Calculated properties

When FeCSe3 (R-3c) is calculated with DFT (PBE) (remark: doubtful: it includes the strain energy of another functional's geometry), the formation enthalpy is 0.38 eV per atom.
When Na2CeYSe4 (C2/m) is calculated with DFT (PBEsol), the formation enthalpy is -1.63 eV per atom.
We ran DFT (PBEsol) on Sn₂Sb₂O₇ (P2₁/c) and found that its formation enthalpy is -1.28 eV per atom.
We ran MACE-MPA-0 (machine-learned potential) on Cd3Hg2Te5 (R3m) and found that its formation enthalpy is -0.37 eV per atom.
We ran DFT (PBE) on VMo3P4 (Pmm2) and found that its formation enthalpy is -0.73 eV per atom.
We ran PET-OMAD-S+D3(BJ) (machine-learned potential) on In4AlAs5 (R3m) and found that its formation enthalpy is -0.16 eV per atom.
We ran DFT (PBEsol) on ScInN2 (P4/mmm) and found that its formation enthalpy is -1.13 eV per atom.
When WTiTe₈ (P422) is calculated with PET-OMat-S (machine-learned potential), the formation enthalpy is -0.21 eV per atom.
When Al₂Sc₄LaN₇ (I4mm) is calculated with MS2 (remark: doubtful: it includes the strain energy of another functional's geometry), the formation enthalpy is -1.52 eV per atom.
We ran DFT (PBE) on BiIrS (Pmn2₁) (remark: doubtful: it includes the strain energy of another functional's geometry) and found that its formation enthalpy is -0.17 eV per atom.
We ran DFT-LDA on manganese arsenide (MnAs) (Fm3̄m) and found that its formation enthalpy is 0.11 eV per atom. Experimentally, MnAs (P63/mmc) has a formation enthalpy of -13.7 kcal/mol (298 K).
When SnSi2O6 (C222) is calculated with DFT (r2SCAN) (remark: doubtful: it includes the strain energy of another functional's geometry), the formation enthalpy is -2.50 eV per atom.
We ran PBE+U on In₆Ag₆Gd (C2/m) and found that its formation enthalpy is -0.17 eV per atom.
When L12 PtCo₃ is calculated with DFT (PBEsol), the formation enthalpy is -0.04 eV per atom.
When ZnGaAlO₄ (R3m) is calculated with DFT (PBEsol), the formation enthalpy is -2.14 eV per atom.
When KYO2 (R-3m) is calculated with DFT (PBEsol) (remark: doubtful: it includes the strain energy of another functional's geometry), the formation enthalpy is -3.03 eV per atom.
We ran DFT (PBE) on ordered Hf₀.₈Ti₀.₂C (R3̄m) and found that its formation enthalpy is -0.96 eV per atom.
We ran PET-MAD-S 1.6 (machine-learned potential) on Hg2MgZn3Se6 (Cm) and found that its formation enthalpy is -0.75 eV per atom.
When RbCdF3 (Pm-3m) is calculated with DFT (PBE) (remark: doubtful: it includes the strain energy of another functional's geometry), the formation enthalpy is -2.39 eV per atom.
When TaLaPb₂O₆ (Amm2) is calculated with DFT (PBE), the formation enthalpy is -2.28 eV per atom.
We ran DFT-LDA on ZrSSe (P3m1) and found that its formation enthalpy is -1.52 eV per atom.
When GaNaS₂ (P6̄m2) is calculated with PBE+D3(BJ), the formation enthalpy is -0.29 eV per atom.
We ran DFT (PBEsol) on Ga2Al2AsSb3 (Pm) and found that its formation enthalpy is -0.16 eV per atom.
When MgPbCs₂Br₆ (P4/mmm) is calculated with DFT (PBE) (remark: doubtful: it includes the strain energy of another functional's geometry), the formation enthalpy is -1.65 eV per atom.
We ran DFT (PBE) on potassium chloride (KCl) (P6₃/mmc) and found that its formation enthalpy is -1.94 eV per atom. Experimentally, KCl (NaCl type, Fm-3m) has a formation enthalpy of -436 kJ/mol.
We ran rev-vdW-DF2 on TaPtTe4 (C2/m) and found that its formation enthalpy is -0.19 eV per atom.
We ran rev-vdW-DF2 on InBN₂ (R32) and found that its formation enthalpy is -0.17 eV per atom.
When TaNb2Si6 (C222) is calculated with PET-OMat-S (machine-learned potential), the formation enthalpy is -0.52 eV per atom.
When HfTi₂CN₂ (P3m1) is calculated with PET-OMAD-S (machine-learned potential), the formation enthalpy is -1.63 eV per atom.
We ran DFT-LDA on NbInP₂I₂ (P2/m) (remark: doubtful: it includes the strain energy of another functional's geometry) and found that its formation enthalpy is -0.25 eV per atom.
When HfTi2N3 (C2/m) is calculated with DFT (PBE), the formation enthalpy is -1.81 eV per atom.
When TiPtSi (F4̄3m) is calculated with optB88-vdW (remark: doubtful: it includes the strain energy of another functional's geometry), the formation enthalpy is -0.57 eV per atom.